Computed values

Formula & Theory & Remark & Adsorption energy from the free atom (negative if bound) [eV] \\
\hline
one Mo adatom on the W(110) surface biaxially compressed by 1.5% & r2SCAN+rVV10 & this method missed its lab check on metal adatoms & -5.243 \\
single Mo adatom on 3% biaxially tensile-strained Cu(111) & GGA-PBEsol & the same calculation in r2SCAN+rVV10 missed its lab check on metal adatoms & -2.845 \\